Simulation summary

With PET-OMat-S (machine-learned potential), we obtain for Ti<sub>2</sub>MnIr<sub>2</sub>PdGa<sub>2</sub> (space group No. 115) an elastic constant C44 of 104.1 GPa, a Poisson's ratio (Hill average) of 0.334, a longitudinal speed of sound in a polycrystal of 5.023 km/s, a transverse speed of sound in a polycrystal of 2.510 km/s and an elastic Debye temperature of 346.0 K.
Calculations on SrFeSb2O6 (space group R3) with MACE-MPA-0 (machine-learned potential) yield an elastic constant C44 of 23.65 GPa, a Poisson's ratio (Hill average) of 0.329, a longitudinal speed of sound in a polycrystal of 3.370 km/s, a transverse speed of sound in a polycrystal of 1.701 km/s and an elastic Debye temperature of 225.5 K.
With PET-MAD-S 1.6 (machine-learned potential), we obtain for CaGa<sub>2</sub>Po<sub>4</sub> (space group No. 97) an elastic constant C44 of 16.51 GPa and a Poisson's ratio (Hill average) of 0.296.
With SevenNet-0 (machine-learned potential), we obtain for Zn<sub>7</sub>S<sub>3</sub>Te<sub>4</sub> (space group No. 160) an elastic constant C44 of 12.20 GPa, a Poisson's ratio (Hill average) of 0.367, a longitudinal speed of sound in a polycrystal of 3.736 km/s, a transverse speed of sound in a polycrystal of 1.713 km/s and an elastic Debye temperature of 195.5 K.
With MACE-MPA-0 (machine-learned potential), we obtain for the Mn-Fe-Pt-Ni compound Mn<sub>4</sub>FePtNi<sub>4</sub> (space group No. 99) an elastic constant C44 of 122.8 GPa, a Poisson's ratio (Hill average) of 0.364, a longitudinal speed of sound in a polycrystal of 4.588 km/s, a transverse speed of sound in a polycrystal of 2.122 km/s and an elastic Debye temperature of 304.7 K.
Calculations on the indium bismuth arsenide In<sub>2</sub>BiAs (space group No. 115) with r²SCAN yield an elastic constant C44 of 25.51 GPa, a Poisson's ratio (Hill average) of 0.304, a longitudinal speed of sound in a polycrystal of 3.360 km/s, a transverse speed of sound in a polycrystal of 1.783 km/s and an elastic Debye temperature of 184.4 K.
With PET-MAD-S 1.6 (machine-learned potential), we obtain for Sb<sub>2</sub>Au<sub>2</sub>Sn (space group No. 156) an elastic constant C44 of 21.23 GPa, a Poisson's ratio (Hill average) of 0.405, a longitudinal speed of sound in a polycrystal of 2.777 km/s, a transverse speed of sound in a polycrystal of 1.109 km/s and an elastic Debye temperature of 127.7 K.
With SevenNet-0 (machine-learned potential), we obtain for the lanthanum nickel copper silicide LaNiCuSi<sub>2</sub> (space group No. 129) an elastic constant C44 of 45.16 GPa, a Poisson's ratio (Hill average) of 0.358, a longitudinal speed of sound in a polycrystal of 5.046 km/s, a transverse speed of sound in a polycrystal of 2.372 km/s and an elastic Debye temperature of 311.4 K.